DFT results

According to rev-vdW-DF2 with HSE06 band edges, Sn on the Ti site in tetragonal TiPbO3 (P4mm) (each chemical potential set to the energy per atom of the pure element) (remark: not checked against measurements) has a formation energy (E_F = E_g/2) of 4.96 eV and a most stable charge state with the Fermi level at midgap of 0.00 e.